Calculated properties

formula	case	method	remark	result
BPSG with an atomic ratio B:P:Si = 3:2:14 (modeled as Si28B6P4O75)	reaction P-O + HBr → P-Br + H-O of one molecule with one P-O bond, lowest identified by screening such bonds	rev-vdW-DF2 on r²SCAN+rVV10 geometries	the same calculation in r2SCAN+rVV10 missed its lab check on reaction energies; the glass is a bond-switching model	ΔE_rxn (vs. free molecule + empty glass, negative = favourable) 0.00 eV
the aqueous cleavage of the Si-N bond of SiF2-NH in the ring SiF2NH(SiH2NH) (a cluster model of silicon nitride) by HF with H3O⁺	3 further explicit waters, etchant at 1 mol/L, its parts already together, associative path	ωB97M-V/C-PCM//B3LYP-D4	this method missed its lab check; the change with temperature is unreliable; rough, as its top isn't a saddle; ωB97M-V's Si-N barriers are far below those from measured etch rates	base-10 logarithm of the per-bond Eyring rate in s⁻¹ at 80 °C and a pre-associated etchant concentration of 1 mol L⁻¹ 7.9
neighbouring Nb_W + P_Se defect pair in a free-standing 2H-WSe2 monolayer	-	rev-vdW-DF2	depends on the cell's size; such values missed their lab check	(-/0) defect level above the top of the valence band 0.46 eV; (-/0) defect level below the bottom of the conduction band 1.14 eV; defect level ε(0/-1) with respect to the vacuum level -4.86 eV
nitrogen substituting for oxygen near the interface of amorphous Al2O3 on amorphous InGaZn4O7	within non-crystalline InGaZn4O7, 2.2 Å from interface no. 1	TASK	one site in one model; one charge is only metastable; the glass itself may hold the carrier; includes a wider rearrangement of the stack; the same calculation in HSE06 missed its lab check	Fermi level above the amorphous InGaZn4O7 VBM at which charge states +4 and +3 have equal formation energy -0.28 eV
aqueous reaction Si(OH)3-NHSi(NH2)3 + HF + H3O⁺ (Si–N cleavage, silicon nitride cluster model)	associative reaction path, 1 M etchant as a preformed complex, 3 added explicit waters	ωB97M-V/SMD//B3LYP-D4	this method missed its lab check; ωB97M-V's Si-N barriers are far below those from measured etch rates	gas-phase electronic energy term in the Gibbs free energy barrier ΔG‡ at 25 °C -59.3 kJ mol⁻¹; continuum solvation contribution to ΔG‡ at 25 °C 96.0 kJ mol⁻¹; vibrational zero-point term in the activation Gibbs energy at T = 25 °C -6.2 kJ mol⁻¹; ΔH‡_thermal (25 °C, excl. ZPE) -2.7 kJ mol⁻¹; entropy correction (-TΔS) to the Gibbs activation energy at 25 °C 7.0 kJ mol⁻¹
β-Si3N4(0001) slab with 6.0 NH2 and 6.0 NH surface sites per nm²	reaction N-GaMe2* + NH3 + NH3 → N-GaMe(NH2)* + CH4 + NH3 (co-reactant's ligand exchange; following N-H* + GaMe3 → N-GaMe2* + CH4; the grafted Ga is bonded to one N and one NH2 of the surface), 1.50 nm² surface cell	HSE06-D3(BJ)//r²SCAN+rVV10	not checked against measurements; other bonds change too	reaction energy from separated reactants to separated products -0.46 eV; desorption energy of both products into the gas phase 0.43 eV
Na atom inserted into amorphous W64B20N16	relaxed from the largest voids, site-averaged	r²SCAN	a learned potential made the glass	Na Bader charge at the local minimum 0.77 e; Bader atomic volume of Na in the relaxed resting position 6.0 Å³; magnetic moment on Na at its relaxed site 0 Bohr magnetons; nearest-neighbour distance from Na at its equilibrium position 2.12 Å
antipolar o-ZrO2 (Pbca) with 6.25% Nd cation substitution compensated by 1.56% vacancies on the O sublattice	εxx = εyy = -2% referred to the polar phase's (111) plane, this phase's own lowest-energy orientation, one SQS realization, Zr30Nd2O63	r²SCAN	not checked against measurements	ΔE relative to the polar Pca2_1 film -0.5 meV per formula unit